According to GGA-PBEsol, a (111) film of CuNi3 (about 8 Å thick, with Ag for the outermost Cu) has a density of states within about 0.2 eV of the Fermi level of 1.321 states/eV per atom, a spin polarisation near the Fermi level of -65.83 % and a largest spin moment on one atom of 0.543 μB.
According to GGA-PBEsol, Ge substituting for Al in C15 CaAl2 (space group Fd-3m) (1 in 16) has a density of states within about 0.4 eV of the Fermi level of 0.481 states/eV per atom.
According to HSE06@PBE, substitutional S on the Te site (site 2 of 6) in a sheet of Bi2InSbTe6 (1-in-12 replacement) (remark: doubtful) has an ionization potential of 5.28 eV.
At the GGA-PBE level, Zr3Ti2N5 (space group C2/m) shows a shortest distance between two atoms of 2.159 Å.
At the PET-MAD-S 1.6 (machine-learned potential) level, a body-centered cubic tantalum metal(111) slab (10.5 Å thick) shows a surface energy of 2.99 J/m2. As measured, Ta (Im-3m) has a mean surface energy of 2.5 J/m² (at the melting point).
According to GGA-PBEsol, a half-Heusler MgCuSn(110) slab (10.9 Å thick) has a mean distance to the nearest neighbour of 2.631 Å, a distance between the film's outermost nuclei of 8.784 Å and a shortest distance between two atoms of 2.587 Å.
According to r²SCAN+rVV10, neutral Pt on the Y site in half-Heusler yttrium platinum bismuthide (24-atom supercell, elemental reference states) has a formation energy of 5.02 eV.
According to GGA-PBEsol, Mg3ZnS3O (space group #38) has a mean distance from S to its 6 nearest neighbours of 2.598 Å.
At the GGA-PBE level, a PtPdGeSi(100) slab (space group #31) (5.4 Å thick) shows a mean distance to the nearest neighbour of 2.434 Å, a distance between the film's outermost nuclei of 3.674 Å and a shortest distance between two atoms of 2.387 Å.
According to LDA, SiGe2N4 (space group P1) has a computed widest gap near the Fermi level of 3.046 eV and a computed gap between filled and empty levels of 3.046 eV.
At the PBE+D3(BJ) level, a sheet of SnSSe (space group P3m1) (1 layer) (remark: doubtful) shows an electron affinity of 5.40 eV.
According to GGA-PBEsol, bcc iron (space group #229) has a density of states within about 0.4 eV of the Fermi level of 0.929 states/eV per atom, a spin polarisation near the Fermi level of 35.74 % and a largest spin moment on one atom of 2.129 μB. Experimentally, Fe (Im-3m) has an ordered moment of 2.2 μB (for Fe, polarized neutron diffraction).